Computed values

- GaMgY3 (No. 63): DFT (r2SCAN) ρλ product along the least favorable axis 64.6 ×10⁻¹⁶ Ω m²
- Al3Pd4Ge (No. 146): DFT (r2SCAN) ρλ product along the least favorable axis 19.2 ×10⁻¹⁶ Ω m²